Computed values

- reaction WF(NH2)(g) + e⁻ → W(NH2)(g) + F⁻(g): ωB97M-V//ωB97X-D3(BJ) (remark: not checked against measurements; a ground state's spin is unsure) thermochemical reaction threshold ΔE(0 K) 2.80 eV
- adsorbate-free (111) surface of CoSi2 with Si/Co/Si as its top three atomic layers, C atom (in C3H5O; bonded to 3 H and C) of reacted EtCOOH (split into C3H5O (on Co and Si) and OH (on Si)), coverage 0.91 per nm²: r²SCAN+rVV10 (remark: other products may be lower) bonded C–H distance 1.09 Å, r(C-C) 1.53 Å, height above the topmost non-hydrogen atom of the adsorbate-free surface 3.4 Å